Formula & Symmetry & Case & Functional & Result \\
\hline
cubic nickel monoxide & - & temperature: 300 & Boltzmann equation in the hybrid HSE06 & HSE06 mean relative line width of the phonon modes at 300 K from the Peierls-Boltzmann equation 1.52 %; off-diagonal fraction κ_OD/κ_L at 300 K from phonon Boltzmann transport at the HSE06 level 0.38 % \\
Sc4Te5S & C2/m & temperature: 300 & Boltzmann equation in the hybrid HSE06 & HSE06 mean relative line width of the phonon modes at 300 K from the Peierls-Boltzmann equation 4.65 %; off-diagonal fraction κ_OD/κ_L at 300 K from phonon Boltzmann transport at the HSE06 level 11.01 % \\
Suzuki phase Na6CdCl8 & - & - & Boltzmann equation in the hybrid HSE06 & HSE06 mean relative line width of the phonon modes at 300 K from the Peierls-Boltzmann equation 6.64 % \\
ordered Hg0.5Zn0.5SnAs2 & I-4 & temperature: 300 & Boltzmann equation in the hybrid HSE06+D3 & HSE06 mean relative line width of the phonon modes at 300 K from the Peierls-Boltzmann equation 1.13 %; off-diagonal fraction κ_OD/κ_L at 300 K from phonon Boltzmann transport at the HSE06 level 1.47 % \\